DFT results

| formula | system | theory | remark | result |
|---|---|---|---|---|
| Mn-doped Σ7 (0001) twist grain boundary in hcp Ru | one solute atom per 1.33 nm² | DFT (PBEsol) | the same calculation in r2SCAN missed its lab check | minimum segregation energy over all sites, relative to a substitutional site in bulk Ru (negative if bound) -0.08 eV |
| gas-phase formation of Nb(SiH₃)Br₄ and HBr from NbBr₅ and SiH₄ by silylation | - | ωB97M-V//ωB97X-D3(BJ) | not checked against measurements | enthalpy of activation at 298 K (singlet pathway, from separated reactants) 107.1 kJ mol⁻¹ |